amorphous InGaZnO4 (cooled at 270 K/ps), Zn atom (bonded to 4 O at 1.91 to 2.11 Å), defect-free, quenched sample 4 by r2SCAN with semicore states (remark: such values missed their lab check; a learned potential made the glass) → nuclear quadrupole coupling constant C_Q of ⁶⁷Zn -26.5 MHz